DFT results

At the HSE06 level, PbHgF3 in P-3m1, no. 164 shows a formation energy of -1.93 eV per atom.
At the PBE level, FeS2 (iron disulfide) in R-3m, no. 166 (non-spin-polarized) shows a formation energy of -0.30 eV per atom. When FeS2 (pyrite, Pa-3) is measured, the formation enthalpy is -178.2 kJ/mol (298.15 K).
At the r2SCAN level, Ba2CrZn2As2O2 in I4/mmm, no. 139 shows a formation energy of -1.58 eV per atom.
According to r2SCAN, Li4TeO4 in Cm, no. 8 has a formation energy of -1.67 eV per atom.
According to PBE, PdI5Cl in Ima2, no. 46 has a formation energy of -0.15 eV per atom.
At the r2SCAN level, Eu2Ga3Si in P6/mmm shows a formation energy of -0.66 eV per atom.
At the r2SCAN level, Lu2YAl3 in P-3m1, no. 164 shows a formation energy of -0.42 eV per atom.
According to r2SCAN+rVV10, Fe3Te in Pmmn has a formation energy of 0.01 eV per atom.
According to PBE, HfTaO3(BO3) in P21, no. 4 has a formation energy of -2.85 eV per atom.
According to HSEsol, Ba2CaMg3P4 in P-4m2, no. 115 has a formation energy of -1.03 eV per atom.
At the r2SCAN+rVV10 level, LiFeCl3 in Amm2 shows a formation energy of -1.52 eV per atom.
At the r2SCAN level, YCu3Ga4O12 in C2/m shows a formation energy of -1.74 eV per atom.
At the r2SCAN level, Be2BPN4 in Pmn21, no. 31 shows a formation energy of -1.16 eV per atom.
According to r2SCAN, Cu2ZnTiS4 in I-42m, no. 121 has a formation energy of -0.90 eV per atom.
At the r2SCAN+U level, NaNi2F6 in Pmn21, no. 31 shows a formation energy of -2.27 eV per atom.
At the PBE level, Ca2CoSnO6 in P21/c, no. 14 shows a formation energy of -1.93 eV per atom.
At the r2SCAN+rVV10 level, TlCl2 in I4/mcm, no. 140 shows a formation energy of -1.03 eV per atom.
At the r2SCAN level, Y2Mg2Ru in I4/mmm shows a formation energy of -0.25 eV per atom.
According to PBE, MoCr2C2 in Pnma has a formation energy of -0.09 eV per atom.
At the r2SCAN level, cubic rubidium borohydride in F-43m, no. 216 shows a formation energy of -0.45 eV per atom. When RbBH4 (face-centred cubic, Fm-3m) is measured, the formation enthalpy is -59 kcal/mol, or -0.426 eV/atom (298 K).
According to r2SCAN+rVV10, Cd2P2Se6 (cadmium phosphorus triselenide) in R-3, no. 148 has a formation energy of -0.41 eV per atom.
According to r2SCAN, SrEuRh4As4 in P4/mmm, no. 123 has a formation energy of -0.90 eV per atom.
According to r2SCAN, Cu7S6 in R-3m, no. 166 has a formation energy of -0.22 eV per atom.
At the r2SCAN+rVV10 level, MgBe2As2 in P-3m1, no. 164 shows a formation energy of -0.45 eV per atom.
At the r2SCAN level, Sr2MnSbO6 in I4/mmm, no. 139 shows a formation energy of -2.47 eV per atom.
According to r2SCAN+U, FeSnF8 in C2/m has a formation energy of -2.34 eV per atom.
According to r2SCAN, Pd2Sn3Sb in R3m, no. 160 has a formation energy of -0.30 eV per atom.
According to r2SCAN, Li2MgF4 in I4/mmm, no. 139 has a formation energy of -3.41 eV per atom.
At the r2SCAN+U level, FeTiSbO6 in P42nm, no. 102 shows a formation energy of -2.22 eV per atom.
At the LDA level, In2HfI6 in P21/c, no. 14 shows a formation energy of -0.68 eV per atom.
According to r2SCAN, LaNi2Sb2 in I4/mmm has a formation energy of -0.70 eV per atom.
According to r2SCAN+U, AgMn2O4 in P2/m, no. 10 has a formation energy of -1.57 eV per atom.